Computed values

Calculations on W3S4Te2 [Cm] with r2SCAN+D3(BJ) yield a calculated smallest direct gap of 1.631 eV.
With HSE, we obtain for a (100) slab of Sr₂Sb₂Te [I4/mmm, #139] (8.6 Å film) a calculated smallest direct gap of 0.896 eV.
With HSEsol, we obtain for the (010) surface of CaH2PbO2Br2 [Cm] (7.8 Å film) a calculated smallest direct gap of 4.341 eV.
With HSE, we obtain for ordered CdS₀.₈Te₀.₂ [I4̄m2, #119] a calculated smallest direct gap of 1.384 eV. Measurements on CdS0.8Te0.2 (alloy, wurtzite, P63mc) find an optical gap of 2.0 eV (film, direct allowed transition, optical transmission).
With r2SCAN+rVV10, we obtain for a (100) slab of Bi₂O₂S [Pnnm, #58] (7.6 Å film) a calculated smallest direct gap of 2.110 eV.
Calculations on Cs2SrZn2Se4 [C2/m] with HSE yield a calculated smallest direct gap of 2.783 eV.
Calculations on a (112̄0) slab of TlCdSbBr₆ [P312, #149] (14.3 Å film) with HISS yield a calculated smallest direct gap of 4.040 eV.
With HSE, we obtain for the (110) surface of PbS2 [Pa-3] (9.7 Å film) a calculated smallest direct gap of 2.065 eV.
Calculations on a (100) slab of Na₂PtSe₂ [Cmc2₁, #36] (7.4 Å film) with r²SCAN yield a calculated smallest direct gap of 0.856 eV.
With sX-LDA, we obtain for ordered In₀.₆Ga₀.₄P [I4̄m2, #119] a calculated smallest direct gap of 1.228 eV.
With DFT-LDA, we obtain for an atomically thin sheet of Li₂H₆PtO₆ [P3̄, #147] (2 layers) a calculated smallest direct gap of 2.832 eV.
With vdW-DF-C09, we obtain for a (110) slab of PbZrF₆ [Cmme, #67] (6.2 Å film) a calculated smallest direct gap of 5.220 eV.